Simulation summary

Calculations on LaSi on Ga2AsSb(110) with r2SCAN with HSE06 band edges (remark: this method failed a lab check: a barrier's change between two contacts on one III–V crystal; this method failed a lab check: a barrier's change between two nitrides or other such compounds on Si or Ge) yield an n-type SBH of -0.0728 eV and a p-type SBH of 0.484 eV.